Simulation summary

tungsten mononitride (WN) (P6$_{3}$mc), under uniaxial strain of -1% in the [0001] direction by DFT-PBEsol => mean lateral strain ε$_{lat}$ 0.369 %
strontium digallide (SrGa$_{2}$) (P6/mmm), under uniaxial strain of +1.6% in the [1$\bar{1}$00] direction by DFT-PBEsol => mean lateral strain ε$_{lat}$ -0.326 %
GaAlAsSb (P3m1), under uniaxial strain of +1.2% in the [1$\bar{1}$00] direction by DFT-PBE => mean lateral strain ε$_{lat}$ -0.278 %
LaYLu$_{2}$O$_{6}$ (Pm), under uniaxial strain of +2% in the [100] direction by DFT-r2SCAN => mean lateral strain ε$_{lat}$ -0.506 %
ScInGaN$_{3}$ (P3m1), under uniaxial strain of +2.25% in the [1$\bar{1}$00] direction by DFT-PBE => mean lateral strain ε$_{lat}$ -0.651 %
InScZnO4 (R3m), -1% uniaxial strain along [11-20] by DFT (LDA) => mean lateral strain ε$_{lat}$ 0.379 %
In$_{3}$Ga$_{5}$N$_{4}$As$_{4}$ (P3m1), under uniaxial strain of -1.5% in the [1$\bar{1}$00] direction by DFT-PBE => mean lateral strain ε$_{lat}$ 0.444 %
Cu7In3 (C2), +1% uniaxial strain along [010] by DFT-PBE (remark: doubtful) => mean lateral strain ε$_{lat}$ -0.292 %
TiSnS4 (P3m1), -0.75% uniaxial strain along [11-20] by PBE+D3(BJ) => mean lateral strain ε$_{lat}$ 0.166 %
Ta2TiC3 (P-3m1), -1.5% uniaxial strain along [0001] by DFT-PBEsol => mean lateral strain ε$_{lat}$ 0.371 %
Ga2AlP3 (P3m1), +2.4% uniaxial strain along [1-100] by DFT-PBEsol => mean lateral strain ε$_{lat}$ -0.561 %
HfTi4N5 (R-3m), -0.75% uniaxial strain along [11-20] by DFT-PBE => mean lateral strain ε$_{lat}$ 0.182 %